Simulation summary

free-standing (011) slab of polar orthorhombic (Pca21) ZrO2 with 10 cation layers, polar axis along c, clean surfaces, labeled by the as-cut polarization; r2SCAN+rVV10 (remark: not checked against measurements; the film left that phase as it relaxed, and what it became depends on the search); excess stress per surface in the direction of the 5.27 Å cell edge (positive values tensile) -4.73 N/m; surface excess stress per side of the slab, at right angles to the 5.27 Å cell axis (negative if compressive) 9.89 N/m; magnitude of the shear component of the excess stress per face along the 5.27 Å axis 0.02 N/m